We ran r²SCAN on NaCu6Rh9O18 (space group P31m) and found that its area-weighted mean surface energy from the Wulff construction is 0.63 J/m², its percentage area of the main crystallographic form in the equilibrium habit is 63 %, its flatness of the Wulff construction is 3.45, its elongation of the equilibrium crystal shape is 1, its sphericity of the Wulff shape is 0.69 and its nanoparticle formation energy (size 5 nm) is -0.785 eV/atom.
We ran r²SCAN on La2Ni3Ge5 (space group Ibam) and found that its atomic volume is 18 Å3/atom.